DFT results

Compound	Symmetry	Case	Functional	Remark	Result
HfTa₃Nb₂N₆	P3m1	Va_{Nb}⁰ center (site 1 of 2), 48-atom host supercell	r2SCAN	-	average outward displacement of the defect's nearest neighbors 0.042 Å; maximum atomic displacement in the host lattice 0.087 Å
WTiMo₂S₈	P3m1	W_{Mo}⁰ center (site 2 of 2), 36-atom host supercell	r2SCAN+D3(BJ)	-	average outward displacement of the defect's nearest neighbors -0.004 Å; maximum atomic displacement in the host lattice 0.006 Å
FrLiPo	P4/nmm	Va_{Fr}⁰ center, 24-atom host supercell	r2SCAN	-	average outward displacement of the defect's nearest neighbors -0.058 Å; maximum atomic displacement in the host lattice 0.159 Å
LaNiAgSi2	P4/nmm	neutral Ni vacancy, 30-atom cell	r2SCAN	-	average outward displacement of the defect's nearest neighbors 0.199 Å; maximum atomic displacement in the host lattice 0.245 Å
PtPdNi₂Si₂	P4mm	Ni_{Pt}⁰ center, 24-atom host supercell	r2SCAN	-	average outward displacement of the defect's nearest neighbors -0.024 Å; maximum atomic displacement in the host lattice 0.068 Å
La₂Pd₄Al₃Si	P4̄m2	Va_{Pd}⁰ center (site 1 of 3), 30-atom host supercell	r2SCAN	-	average outward displacement of the defect's nearest neighbors -0.192 Å; maximum atomic displacement in the host lattice 0.225 Å
Pb₇SSe₄Te₂	I4mm	Va_{Pb}⁰ center (site 3 of 7), 28-atom host supercell	r2SCAN	doubtful: the cell, or its vacuum, may be too small for this result	average outward displacement of the defect's nearest neighbors 0.051 Å
CrMn2Pt	P4/mmm	neutral Cr-on-Pt antisite, 32-atom cell	r2SCAN	doubtful	average outward displacement of the defect's nearest neighbors -0.020 Å; maximum atomic displacement in the host lattice 0.047 Å
ScHf₃Pt₁₂	P4/mmm	Hf_{Pt}⁰ center (site 1 of 5), 32-atom host supercell	r2SCAN	-	average outward displacement of the defect's nearest neighbors -0.004 Å; maximum atomic displacement in the host lattice 0.046 Å
Hf₂TiSiO₈	Cmm2	Va_{O}⁰ center (site 2 of 4), 24-atom host supercell	r2SCAN	-	average outward displacement of the defect's nearest neighbors 0.035 Å; maximum atomic displacement in the host lattice 0.255 Å
BaLaTi₂O₆	P4/mmm	Va_{Ti}⁰ center, 30-atom host supercell	r2SCAN	-	average outward displacement of the defect's nearest neighbors 0.164 Å; maximum atomic displacement in the host lattice 0.364 Å
CdZnSiO₄	Cm	Va_{O}⁰ center (site 2 of 6), 28-atom host supercell	PBEsol	-	average outward displacement of the defect's nearest neighbors 0.376 Å; maximum atomic displacement in the host lattice 1.087 Å
YScCu	P4/nmm	Y_{Sc}⁰ center, 24-atom host supercell	r2SCAN	-	average outward displacement of the defect's nearest neighbors 0.082 Å; maximum atomic displacement in the host lattice 0.084 Å
LaPtPdAl₂	P4/nmm	Al_{Pt}⁰ center, 30-atom host supercell	r2SCAN	-	average outward displacement of the defect's nearest neighbors 0.101 Å; maximum atomic displacement in the host lattice 0.195 Å
Mo₂RhPt	Pmm2	Va_{Mo}⁰ center (site 2 of 2), 32-atom host supercell	r2SCAN	-	average outward displacement of the defect's nearest neighbors -0.025 Å; maximum atomic displacement in the host lattice 0.081 Å
Cu₁₄ZnGe	Amm2	Va_{Cu}⁰ center (site 4 of 7), 48-atom host supercell	r2SCAN	-	average outward displacement of the defect's nearest neighbors -0.024 Å; maximum atomic displacement in the host lattice 0.065 Å